{"formula": "amorphous In-Ga-Zn oxide (In:Ga:Zn = 1:2:1)", "case": "Ga atom (neighbours O at 1.86, 1.87, 1.88 and 1.93 Å; nearest metal Ga at 2.89 Å; 2.59 Å from the defect) at an O vacancy (charge +2; the missing O was bonded to 1 In and 2 Ga; nearest metals Ga at 2.0 Å, In at 2.4 Å, Ga at 2.6 Å, Zn at 2.6 Å and In at 3.2 Å)", "xc": "r2SCAN ΔSCF", "remark": "not checked against measurements; a learned potential made the glass; includes a lasting rearrangement of the glass; without the cell's charged background, about 0.2 eV higher per unit of positive charge", "gallium 2p core-level binding energy minus its mean value in the film without defects [eV]": 0.54}
{"formula": "SiO2 glass", "case": "one H2O molecule, most favorable site in one cell, center to nearest glass atom 2.69 Å before insertion, shortest contact after insertion 2.06 Å for H–O", "xc": "PBE0-D3(BJ) on r2SCAN+rVV10 geometries", "remark": "not checked against measurements; a learned potential made the glass", "solution energy (relative to the free gas, negative if bound) [eV]": -0.39}
{"formula": "freestanding (111)-oriented ZrO2 thin film 4 cation layers thick, cut from the ferroelectric orthorhombic Pca2_1 phase", "case": "polar axis: c, supercell: 1×2, negative-to-positive face transfer: 1 O²⁻ per 92 Å²", "xc": "one-shot HSE06 on r2SCAN+rVV10 orbitals and geometries", "remark": "not checked against measurements; the k-mesh can miss a band edge", "ionization potential E_vac − E_VBM at the positively polarized surface [eV]": 7.77, "ionisation potential at the negatively polarised face [eV]": 7.53, "electron affinity of the positive polar surface [eV]": 2.64, "electron affinity (negative polarization face) [eV]": 2.40, "calculated energy gap (counting any surface states) [eV]": 5.13}
{"formula": "hexagonal LuPdIn", "sg": "#189", "xc": "PBEsol + Boltzmann transport", "remark": "the same calculation in r2SCAN missed its lab check", "ρph along the a axis at 673 K [uOhm cm]": 121, "ρc(673 K), phonon-limited [uOhm cm]": 53.6, "directionally averaged electron-phonon resistivity at 673 K [uOhm cm]": 85.2}
{"formula": "substitutional F on the O site in amorphous In-Zn-O (In:Zn = 1:5)", "case": "charge +1, as a fluoride ion, with F bonded to Zn at 2.09 Å, Zn at 2.13 Å, In at 2.26 Å", "xc": "r²SCAN", "remark": "a learned potential made the glass", "highest defect-mode frequency in the harmonic, fixed-host approximation [1/cm]": 287, "Bader effective charge of that F [e]": -0.80}
{"formula": "pair of neutral B and Sr atoms in vacuum", "case": "lowest-energy state found, μ > 0 for Sr(δ+) polarity", "xc": "scalar-relativistic r2SCAN", "permanent dipole moment (PDM) at R = 0.4 Å [D]": -0.66, "permanent dipole moment (PDM) at R = 0.45 Å [D]": -0.73, "permanent dipole moment (PDM) at R = 0.5 Å [D]": -0.82, "permanent dipole moment (PDM) at R = 0.6 Å [D]": -0.97, "permanent dipole moment (PDM) at R = 0.7 Å [D]": 2.30, "permanent dipole moment (PDM) at R = 0.8 Å [D]": 3.19}
{"formula": "ion-pair production in the gas phase (e + Si2F6 → SiF3SiF2⁺ + F⁻ + e)", "case": "parent molecule: hexafluorodisilane", "xc": "PBE0-D3(BJ)//ωB97X-D3(BJ)", "remark": "not checked against measurements", "reaction threshold energy from thermochemistry at 0 K [eV]": 11.70}
{"formula": "reactant complex of the gas-phase reaction Hf(CH3)2Cp2 + SiF(OH)(OSiH3)2 → Hf(OSiF(OSiH3)2)(CH3)Cp2 + CH4", "case": "singlet; second reactant: a molecular model of a silanol beside a fluoride; surface modeled: silica", "xc": "PW6B95-D3(BJ)//ωB97X-D3(BJ)", "remark": "not checked against measurements", "enthalpy minus the summed enthalpies of the isolated reactants, all at 298 K [kJ/mol]": -29.3}
{"formula": "gas-phase ion-pair formation e⁻ + Ga(NEtMe)2 → Ga(NEtMe)⁺ + NEtMe⁻ + e⁻", "xc": "PBE0-D3(BJ)//ωB97X-D3(BJ)", "remark": "not checked against measurements", "reaction threshold energy from thermochemistry at 0 K [eV]": 7.68}
{"formula": "coincidence interface of Al3Sc(111) with Ti(0001)", "case": "1:4 lattice match, 0° rotation, strains of -1.6% and -1.6% in Ti", "xc": "r²SCAN", "remark": "this method missed its lab check; an idealized interface", "work of adhesion (W_adh) [J m-2]": 3.39}
{"formula": "SiClOC(CH3)(CHC(CH3)(O))* on mixed Co/Si-terminated CoSi2(110)", "xc": "rev-vdW-DF2", "longest C-O bond length in the adsorbate [Å]": 1.45, "adsorbate O–Si bond length [Å]": 1.66, "adsorbate Si–Cl bond length [Å]": 2.07}
{"formula": "perovskite KNbO3", "case": "(001) film at -2% biaxial strain, space group P4mm", "xc": "HSE06 on r2SCAN+rVV10 geometries", "remark": "not checked against measurements", "calculated energy gap [eV]": 2.99}
{"formula": "sinoite (Si2N2O)", "case": "iron substituting for silicon, charge 0, spin 2, about C1 symmetry, nucleus: Si with 1 O at 1.62 Å and 3 N at 1.71 to 1.73 Å, 2.98 Å from the atom with the most spin", "xc": "PBEsol on HSE06 geometries", "net unpaired spin inside the atomic Voronoi polyhedron [electrons]": 0.015}
{"formula": "single In atom on freestanding graphene with a divacancy whose 4 edge carbons each bind a single H", "xc": "r2SCAN+rVV10", "remark": "not checked against measurements", "energy barrier for passing through the monolayer from the landing site [eV]": 3.38}
{"formula": "Pca2₁ Hf0.5Zr0.5O2 with Lu on 3.12% and Ta on 3.12% of the cation sites", "case": "cell and ions relaxed to zero stress, single Hf15Zr15LuTaO64 SQS cell, single-domain state, 1 along the long axis, 3 along P measured from the fluorite phase", "xc": "r2SCAN+rVV10", "remark": "not checked against measurements", "elastic stiffness coefficient c44 (Voigt notation) [GPa]": 93, "elastic stiffness coefficient c55 (Voigt notation) [GPa]": 94, "elastic stiffness coefficient c66 (Voigt notation) [GPa]": 133}
{"formula": "gas-phase dissociative ionization e⁻ + MoCp2(NH2) → MoCp(NH2) + Cp⁺ + 2 e⁻", "xc": "r2SCAN-D4//ωB97X-D3(BJ)", "remark": "not checked against measurements", "reaction threshold energy from thermochemistry at 0 K [eV]": 11.54}
{"formula": "gas-phase dissociative electron attachment e⁻ + Ru(allyl)Cl(CO) → Ru(allyl)(CO)⁻ + Cl", "xc": "r2SCAN-D4//ωB97X-D3(BJ)", "remark": "not checked against measurements; a ground state's spin is unsure", "reaction threshold energy from thermochemistry at 0 K [eV]": 3.09}
{"formula": "the gas-phase dissociative ionization e⁻ + PtCl4 → PtCl3⁺ + Cl + 2 e⁻", "xc": "CCSD(T)//ωB97X-D3(BJ)", "remark": "not checked against measurements", "reaction threshold energy from thermochemistry at 0 K [eV]": 11.56}
{"formula": "hydrogenated amorphous silicon carbonitride (a-SiCN:H, 39 at.% H, Si36N22C28H54 cell)", "case": "reaction Si-C + H2O → Si-OH + H-C of one molecule with one Si-C bond, at one 1.91 Å bond picked for a low transition state, with the attacked Si bonded to 1 N and 3 C, and the leaving C to 4 Si at angles of 99°, 102° and 108° to the bond, in the product", "xc": "r2SCAN+rVV10", "remark": "the glass is a bond-switching model", "net charge on the attacked Si by Bader partitioning [e]": 2.96, "Bader charge on the leaving C atom [e]": -2.13, "Bader charge on the O atom of the molecule [e]": -1.53, "Bader charge on the transferred H atom [e]": 0.06}
{"formula": "monoclinic Ga2O3", "case": "gallium interstitial, spin state with total moment 1 μB for defect charge +2 and 0 μB for defect charge +1", "xc": "HSE06", "remark": "one charge is never the lowest (negative U); the host also self-traps holes; such values missed their lab check", "free-to-bound emission linewidth at 0 K (hole capture in charge state +1) [eV]": 0.57}
{"formula": "CH2NH2 on tetragonal MoSi2(112) with Si termination", "xc": "rev-vdW-DF2", "remark": "this method missed its lab check", "formation energy E_f with respect to gaseous CH4, NH3 and H2 [eV]": 0.35}
{"formula": "4H-SiC", "case": "fluorine–vacancy defect pair (F_{i}–v_{Si}), 4H polytype, charge -1, spin 1, on the hexagonal site of Si, about Cs symmetry, nucleus: C with 4 Si at 1.87 to 1.90 Å, 2.89 Å from the atom with the most spin, mean of 2 alike", "xc": "r2SCAN on HSE06 geometries", "remark": "in a test radical the isotropic part was over 25% off the all-electron value", "isotropic ¹³C hyperfine coupling constant [MHz]": 8.36, "b(¹³C) (where A∥ = a + 2b) [MHz]": 1.53}
{"formula": "cubic TaC", "sg": "#225", "case": "cleavage fracture on (110) planes, interlayer spacing 1.58 Å at the cut, mixed Ta/C termination on both faces", "xc": "r²SCAN", "remark": "not checked against measurements; may depend on the slab's thickness; r2SCAN probably overstates the clean faces' magnetism", "Griffith work of fracture after relaxation in a 1×1 in-plane cell (both fracture surfaces together) [J m-2]": 6.90}
{"formula": "bare monoclinic HfO2(-111)", "case": "surface O atom (bonded to 2 Hf, and to B of the adsorbate; level with the adsorbate-free surface's top heavy atom) beside intact adsorbed BCl3, coverage 0.76 per nm²", "xc": "HSE06 ΔSCF on r2SCAN+rVV10 geometries", "remark": "its lab check passed, but had no case like this", "O 1s core-level binding energy (CLBE, from the surface's pre-adsorption vacuum level, aligned to one measured peak) [eV]": 536.29, "binding energy offset of the oxygen 1s photoemission peak from the substrate's own peak [eV]": 0.81}